Ca2RuN2 (I4/mmm) by r2SCAN meta-GGA => density of states within about 0.2 eV of the Fermi level 0.438 states/eV per atom, Drude plasma energy (mean over directions) 2.743 eV, Drude plasma energy (in the basal plane) 2.807 eV, Drude plasma energy (along c) 2.609 eV, resistivity times mean free path, ρλ (mean over directions) 22.41 10⁻¹⁶ Ω m², resistivity times mean free path, ρλ (in the basal plane) 22.16 10⁻¹⁶ Ω m²
Ti2FeIr2PdAl2 (P-4m2), +1% biaxial strain in the (001) plane by GGA-PBEsol => density of states within about 0.2 eV of the Fermi level 0.499 states/eV per atom, spin polarisation near the Fermi level 37.30 %, largest spin moment on one atom 0.737 μB, energy relative to the unstrained cell 1.476 meV/atom, mean in-plane stress, positive in tension 1.032 GPa
CaCu2AlS4 (I-42m), on the lattice of CaAg2AlS4 by r2SCAN meta-GGA (remark: doubtful: the average over energy may be far from the value at the Fermi level itself, and can even change the other way) => density of states within about 0.2 eV of the Fermi level 0.372 states/eV per atom
HfZrTi2Si2 (Cm) by HSE03 => density of states within about 0.2 eV of the Fermi level 0.385 states/eV per atom